Computed values

Crystal & Symmetry & Case & Method & Remark & Result \\
\hline
Al(acac)* → Al* + acac* on the Mo(321) surface & - & acac: acetylacetonate & optB88-vdW//rev-vdW-DF2 & this method puts whole depositions too far uphill & reaction energy (each species adsorbed separately) -0.03 eV \\
wurtzite ZnO with Cd on 8.33% of the cation sites & - & stress-free, one quasi-random Zn44Cd4O48 cell & HSE06 on r²SCAN+rVV10 geometries & this method missed its lab check & theoretical band gap (counting any defect levels) 2.4 eV \\
TiNi2Cu & Pmmn & (101) top surface, current in that plane and perpendicular to [010], single crystal with fully diffuse surfaces, with the a axis shorter than b & r²SCAN + a Boltzmann size-effect model & not checked against measurements; its bulk resistivity comes from a calculation that missed its lab check & square-wire resistivity at 295 K (5 nm wide) 55.8 μΩ cm; square-wire resistivity at 295 K (10 nm wide) 37.2 μΩ cm; square-wire resistivity at 295 K (20 nm wide) 28.0 μΩ cm \\
interstitial Co in amorphous TiO$_{2}$ & - & charge +3, mean over cells & r²SCAN+rVV10 on r²SCAN geometries & not checked against measurements; a learned potential made the glass; an electronic state is unsure & barrier to migrate 10 Å from its lowest site 2.09 eV \\
3R-ZrCl$_{2}$ & - & - & r²SCAN+rVV10//rev-vdW-DF2 & not checked against measurements & harmonic free energy of formation at 200 °C (from solid Zr and Cl2 gas at 1 bar) -1.736 eV/atom; harmonic free energy of formation at 300 °C (from solid Zr and Cl2 gas at 1 bar) -1.676 eV/atom; harmonic free energy of formation at 400 °C (from solid Zr and Cl2 gas at 1 bar) -1.616 eV/atom \\
initially bare GaAs(110), after adsorbing 13.3 Cl per nm² & - & reaction HCl(g) → Cl(surface) + 1/2 H2(g), 1.35 nm² cell & r²SCAN+rVV10 & this method missed its lab check on metals; a rebuilt layer, which a real surface needn't reach & mean reaction energy (from zero up to this coverage) -0.64 eV \\
clean W(110) & - & tetrakis(dimethylamido)molybdenum adsorbed on a full inhibitor layer of (dimethylamino)trimethylsilane (bound by SiMe3(NMe2) → SiC5H14N* + ½ H2; 2.0 per nm²), 1.48 nm² cell & r²SCAN+rVV10 & - & shortest distance from the molecule's H to an inhibitor's H 2.20 Å; height of the precursor's Mo above the undisturbed layer's top heavy atom 2.8 Å; net Bader charge of the adsorbed molecule 0.06 e \\
the gas-phase dissociation Zn(MeCp)2 → Zn(MeCp) + MeCp & - & - & PBE0-D3(BJ)//ωB97X-D3(BJ) & not checked against measurements & bond dissociation energy at 0 K 2.43 eV \\
wurtzite AlN & - & N$_{\mathrm{Al}}$ center, net spin 1 μB at charge -1 and 2 μB at charge -2 & HSE06 & from an extrapolated curve; such values missed their lab check & relaxation energy (charge -2, from the geometry of charge -1) 3.98 eV \\
monoclinic HfO$_{2}$ & - & Ru$_{\mathrm{Hf}}$ center, charge -3, spin 1/2, about C1 symmetry, nucleus: O with 3 Hf at 2.02 to 2.12 Å, 2.99 Å from the atom with the most spin & r²SCAN on HSE06 geometries & this charge is never the stable one; in a test radical the isotropic part was over 25% off the all-electron value & isotropic ¹⁷O hyperfine coupling a -12.4 MHz; axial ¹⁷O hyperfine coupling b (A∥ = a + 2b) -3.53 MHz \\
GaN & P6$_{3}$mc, hexagonal & As substituting for Ga at an extrinsic stacking fault (ESF) on (0001), charge 0 & PBEsol on r²SCAN geometries & not checked against measurements; a lower structure may be missing & segregation energy (on the site nearest the fault plane, negative if bound) 0.010 eV; segregation energy (on the lowest site near the fault, negative if bound) -0.062 eV \\
Ruddlesden-Popper Sr$_{2}$TiO$_{4}$ supercell (4 f.u.) in which Ba replaces 2 of the Sr atoms & - & lowest arrangement found, stress-free, space group Pmma, the ideal Ruddlesden-Popper cell's axes a ≤ b, single domain at 0 K and fixed strain & LDA & the same calculation in r2SCAN+rVV10 missed its lab check & mean static permittivity 69.4; static permittivity along a 94.2; static permittivity along b 94.2; static permittivity along c 19.8 \\
a-InGaZnO$_{4}$ (cooling rate 270 K/ps) & - & In atom (bonded to 5 O; 2.75 Å from the defect) at an O vacancy holding one H (charge +1; as H on metal; the missing O was bonded to 2 In and 2 Ga; nearest metals Ga at 1.9 Å, In at 2.2 Å, Ga at 2.6 Å, In at 2.8 Å and In at 3.5 Å) & r²SCAN & not checked against measurements; a learned potential made the glass; without the cell's charged background, about 0.2 eV higher per unit of positive charge; with the core hole its sign may differ & initial-state In 1s binding-energy shift (relative to its element's mean in the defect-free film) 0.37 eV; initial-state In 1s binding-energy shift (relative to the same atom without the defect) 0.19 eV \\
bare Rh(111) & - & Cl atom (bonded to 3 Rh of the surface) of the adsorbed product of the step MoCl5 → MoCl4* + Cl*, coverage 1.01 per nm² & PBEsol ΔSCF on r²SCAN+rVV10 geometries & its lab check passed, but had no case like this; the product may have lower forms & core-level Cl 2p3/2 binding energy (from the Fermi level, calibrated to one measured line) 198.65 eV \\
otherwise H-covered Si(001)-2×1 & - & reaction SnCl4(g) → SnCl3* + Cl* (dissociative adsorption) at the two atoms of one dimer (bare Ge and bare Ge), 2.36 nm² cell & RPBE//r²SCAN+rVV10 & not checked against measurements & reaction energy (from the separated reactants to the product) -1.48 eV \\
wurtzite AlN with Y on 8.33% of the cation sites, with the dopants confined to every second basal plane & - & stress-free, Al44Y4N48 cell, lowest unconstrained path found for polarization reversal in 48 formula units & r²SCAN+rVV10 & - & volume per cation site (at the transition state) 22.22 Å³; c/a ratio (at the transition state) 1.604; theoretical band gap (at the transition state) 3.8 eV \\
TbScO$_{3}$ in its perovskite form & - & stress-free, space group Pnma, pseudocubic axes a ≤ b ≤ c & PBEsol & the same calculation in PBEsol on the r2SCAN+rVV10 structure missed its lab check & optical permittivity along a 4.90; optical permittivity along b 4.90; optical permittivity along c 4.63 \\
SiIN(CH$_{3}$)$_{2}$(a) → N(CH$_{3}$)$_{2}$(a) + SiI(a) at the Si-terminated Mo$_{3}$Si(110) surface & - & - & RPBE//rev-vdW-DF2 & - & activation barrier from the adsorbed reactant 0.62 eV \\
aqueous-phase deprotonation [Co(NH$_{3}$)$_{5}$(H$_{2}$O)]³⁺ → [Co(NH$_{3}$)$_{5}$(OH)]²⁺ + H⁺ & - & - & ωB97M-V/SMD//B3LYP-D4 with 12 explicit outer waters plus a DLPNO-CCSD(T) correction found without them & the same calculation in ωB97M-V/SMD missed its lab check; the method's mean absolute error on like measurements is 1.9 log units & pKa at 25 °C 2.6 \\
CoSi2 & Fm-3m & fluorite-type structure & r²SCAN & - & Bader charge of Si (on the site beside 4 Co and 6 Si) 0.61 e; Bader charge of Co (on the site beside 8 Si) -1.21 e \\
reactant complex of the gas-phase reaction Al(CH3)3 + Si(OH)3(Si(OH)3) → Al(Si(OH)3)(CH3)2 + Si(OH)3(CH3) & - & singlet; second reactant: a molecular model of an oxygen vacancy, which is an Si-Si bond; surface modeled: silica & PW6B95-D3(BJ)//ωB97X-D3(BJ) & not checked against measurements & enthalpy at 298 K relative to the separated reactants -84.8 kJ/mol \\
methylated amorphous SiO2 (a model of SiOCH), with 2.8 Si-CH3 and 1.4 OH per nm², carrying the product of O-H* + Ru(EtCp)2 → O-Ru(EtCp)* + EtCpH & - & reaction Ru(EtCp)* + H2 → RuH* + EtCpH, 1.45 nm² cell & optB88-vdW//r²SCAN+rVV10 & not checked against measurements; one patch of a glass that a learned potential made; the precursor's own reaction is doubtful; the slab may have a lower form & reaction energy (from the separated reactants to the adsorbed products) 1.32 eV; reaction energy (from the separated reactants to the separated products) 3.49 eV; reaction energy (from the separated reactants to the separated products, with the surface annealed) 3.36 eV; desorption energy of the gaseous product 2.17 eV \\
gas-phase ligand exchange NiCp2 + Al(CH3)3 → Ni(CH3)Cp + Al(CH3)2Cp & - & - & r²SCAN-D4//ωB97X-D3(BJ) & not checked against measurements & reaction enthalpy at 298 K 117.6 kJ/mol \\
Hf$_{2}$InC MAX phase & P6$_{3}$/mmc, hexagonal & r2SCAN structure & LAK + Boltzmann transport with a constant mean free path & the same calculation in r2SCAN missed its lab check; the mean Hall coefficient's sign depends on the scattering that is assumed; so anisotropic that a polycrystal's value can lie far from the mean & ordinary weak-field Hall coefficient at 295 K (negative if electron-like) (field along a) -0.921 ×10⁻¹⁰ m³/C; ordinary weak-field Hall coefficient at 295 K (negative if electron-like) (field along c) 3.12 ×10⁻¹⁰ m³/C; ordinary weak-field Hall coefficient at 295 K (negative if electron-like) (averaged over directions) 0.426 ×10⁻¹⁰ m³/C \\
TiSi & Pnma, orthorhombic & Ti lattice sites left vacant at random, 6.2 per 100 lattice sites, or 12% of the Ti sites & PBEsol & - & root-mean-square displacement of the atoms from their lattice sites 0.10 Å; largest principal strain against the perfect crystal at equal volume (in any cell, uncertain by up to 2 points) 1.0 % \\
clean Cu(111) & - & C atom (bonded to H, 2 C and Hf; one of 10 alike) of intact adsorbed HfCp2Cl2, coverage 1.14 per nm² & r²SCAN ΔSCF on r²SCAN+rVV10 geometries & its lab check passed, but had no case like this & core-level C 1s binding energy (from the Fermi level, calibrated to one measured line) 284.86 eV \\
Ge diffusion in the fcc Au matrix, away from grain boundaries & - & - & PBEsol & the same calculation in r2SCAN missed its lab check & activation energy including any defect formation 1.02 eV \\
rutile TiO$_{2}$ with 1 Ti replaced by Mg and 1 oxygen vacancy in a supercell of 8 formula units & - & lowest arrangement found, (110) film at 0% biaxial strain, space group Cm, the ideal rutile cell's axes a ≤ b & PBEsol on r²SCAN+rVV10 geometries & this method missed its lab check; for one orientation of the dopants & optical permittivity along a 6.05; optical permittivity along b 6.05; optical permittivity along c 6.85 \\
gas-phase reaction SnI3 → SnI2 + I & - & - & r²SCAN-D4//PBE0-D3(BJ) & - & bond dissociation enthalpy at 298 K 114.9 kJ/mol \\
the gas-phase dissociative electron attachment e⁻ + Si(iBu)Cl2 → SiCl2⁻ + iBu & - & - & PBE0-D3(BJ)//ωB97X-D3(BJ) & not checked against measurements & thermochemical threshold energy at 0 K 0.77 eV \\
clean Ru(0001) & - & 3-hexyne adsorbed, 1.01 nm² cell, gas at 10 Pa & transition-state theory on optB88-vdW//r²SCAN+rVV10 & not checked against measurements & log10 of the equilibrium fractional coverage by the intact molecule, ignoring reactions (250 °C) 0.0 \\
gas-phase oxidative addition IrCp(CO) + H2 → IrH2Cp(CO) & - & - & ωB97X-D3(BJ) & - & Hirshfeld charge on the Ir in the first reactant 0.03 e; H-H distance (reacting bond in the second reactant) 0.76 Å; H-H Mayer bond order (reacting bond in the second reactant) 1.00 \\